When the neutral point defect V(Sc) in ScSe [No. 194] (32-site supercell) is calculated with HISS, the DOS within ~0.4 eV of EF is 0.340 states/eV per atom. When Ga substituting for Al in Hf4NiAl [I422] (1 in 4) is calculated with DFT-PBEsol, the DOS within ~0.4 eV of EF is 1.099 states/eV per atom. We ran DFT-r2SCAN on the neutral point defect V(Co) (site 4 of 4) in Ti3TaCo8 [No. 160] (36-site supercell) (remark: doubtful) and found that its DOS within ~0.4 eV of EF is 1.161 states/eV per atom, its spin polarization P close to the Fermi level is -24.08 %, its total spin magnetic moment of the cell is 23.36 μB and its largest single-site spin moment (m_max) is 1.606 μB. When the point defect I(Te) in Ir2AuTe4 [No. 227] (1 of 32 replaced) is calculated with DFT-r2SCAN, the DOS within ~0.4 eV of EF is 0.355 states/eV per atom. We ran BLYP on the point defect Ca(Pt) in PtCoO2 [No. 166] (doped with 25% calcium) and found that its DOS within ~0.4 eV of EF is 0.174 states/eV per atom. We ran DFT-r2SCAN on BaCaSrFeO6 [No. 82] and found that its DOS within ~0.4 eV of EF is 0.408 states/eV per atom, its spin polarization P close to the Fermi level is -71.86 % and its largest single-site spin moment (m_max) is 2.473 μB. We ran DFT-r2SCAN on the neutral point defect V(Ir) in La2MnIr3 [No. 166] (24-site supercell) and found that its DOS within ~0.4 eV of EF is 0.656 states/eV per atom, its spin polarization P close to the Fermi level is -10.16 %, its total spin magnetic moment of the cell is 14.17 μB and its largest single-site spin moment (m_max) is 3.767 μB. We ran GAM on Nb substituting for Ti in ZrTi2N [Cmmm] (1 in 18) and found that its DOS within ~0.4 eV of EF is 0.576 states/eV per atom. We ran DFT-r2SCAN on CrNi2Rh [P4/mmm] (remark: doubtful) and found that its DOS within ~0.4 eV of EF is 1.090 states/eV per atom, its spin polarization P close to the Fermi level is 67.90 % and its largest single-site spin moment (m_max) is 2.855 μB. When the neutral point defect V(Al) (10-fold site) in SrAl [No. 63] (32-site supercell) is calculated with DFT-PBEsol, the DOS within ~0.4 eV of EF is 0.728 states/eV per atom. When a neutral Ge-on-Si antisite (next to 3 Ge and 1 Si) in Ge7Si3C4 [Cm] (42-atom cell) is calculated with r2SCAN+D3(BJ), the DOS within ~0.4 eV of EF is 0.143 states/eV per atom. We ran HSEsol on the point defect Ga(Zn) in La3Pd4Zn4 [No. 12] (1 of 12 replaced) and found that its DOS within ~0.4 eV of EF is 0.452 states/eV per atom. We ran PBEsol+D3(BJ) on AgTeF6 [No. 225] and found that its DOS within ~0.4 eV of EF is 0.160 states/eV per atom. When ZrHg [No. 123] is calculated with DFT-HSE06, the DOS within ~0.4 eV of EF is 0.775 states/eV per atom. When Y4CS2 [No. 65] is calculated with DFT-r2SCAN, the DOS within ~0.4 eV of EF is 0.459 states/eV per atom. We ran DFT-HSE06 on the point defect Sb(P) (4-fold site) in Eu3Cu2Zn2P4 [No. 164] (1 of 12 replaced) and found that its DOS within ~0.4 eV of EF is 0.047 states/eV per atom, its spin polarization P close to the Fermi level is 89.99 %, its total spin magnetic moment of the cell is 63 μB and its largest single-site spin moment (m_max) is 6.952 μB. When the neutral point defect Ir(Y) in Y4Ir7Ge6 [No. 229] (34-site supercell) is calculated with DFT-HSE06, the DOS within ~0.4 eV of EF is 0.332 states/eV per atom. When a neutral Mg interstitial in MgZn6Ga2 [Immm] (27-atom cell) is calculated with DFT-HSE06, the DOS within ~0.4 eV of EF is 0.237 states/eV per atom. We ran rMS-RPBEl on PdPS [No. 198] and found that its DOS within ~0.4 eV of EF is 0.453 states/eV per atom. We ran DFT-HSE06 on the point defect B(C) in WC-type MoC (1 of 18 replaced) and found that its DOS within ~0.4 eV of EF is 0.189 states/eV per atom. When a (0 0 1) slab of NbMn4P2 [No. 136] (d_slab = 3.6 Å) is calculated with DFT-r2SCAN, the DOS within ~0.4 eV of EF is 1.121 states/eV per atom. When the point defect Se(P) (next to 4 B) in InB3P4 [No. 115] (doped with 6.25% selenium) is calculated with DFT (LDA), the DOS within ~0.4 eV of EF is 0.156 states/eV per atom. When Si substituting for Ge (site 3 of 3) in Sr2Pt3AgGe4 [C222] (1 in 12) is calculated with DFT-HSE06, the DOS within ~0.4 eV of EF is 0.354 states/eV per atom. When BaSrRh2Co2Sn4 [Imma] is calculated with DFT-PBEsol, the DOS within ~0.4 eV of EF is 0.798 states/eV per atom, the maximum zone-centre phonon frequency ω_max of the modelled cell is 219.9 1/cm and the energy of mixing ΔE_mix (reference states: BaRhCoSn2 and SrRhCoSn2, both in space group P4/nmm) is 1.588 meV per atom. We ran BLYP on Fe2CoSn3 [No. 65] and found that its DOS within ~0.4 eV of EF is 0.865 states/eV per atom, its spin polarization P close to the Fermi level is -42.47 % and its largest single-site spin moment (m_max) is 1.396 μB. We ran HISS on Cu3Au2Sn [C2] and found that its DOS within ~0.4 eV of EF is 0.211 states/eV per atom. We ran DFT-PBEsol on Pt5InBi [No. 123] and found that its DOS within ~0.4 eV of EF is 0.404 states/eV per atom. We ran DFT-PBEsol on the neutral point defect B(Rh) in LaRh2B2N [No. 139] (30-site supercell) and found that its DOS within ~0.4 eV of EF is 0.253 states/eV per atom. When the point defect Au(Ni) in Ba6NiCu [No. 163] (1 of 4 replaced) is calculated with r2SCAN+rVV10, the DOS within ~0.4 eV of EF is 0.951 states/eV per atom. When Sc4C2SbP [No. 38] is calculated with DFT-PBEsol, the DOS within ~0.4 eV of EF is 0.274 states/eV per atom. We ran rVV10 on the point defect As(S) (site 2 of 3) in ordered ZrS1.5Te0.5 [No. 12] (1 of 18 replaced) and found that its DOS within ~0.4 eV of EF is 0.170 states/eV per atom. We ran rVV10 on the neutral point defect V(S) (next to 3 Pb) in PbSnS2 [No. 156] (36-site supercell) and found that its DOS within ~0.4 eV of EF is 0.130 states/eV per atom.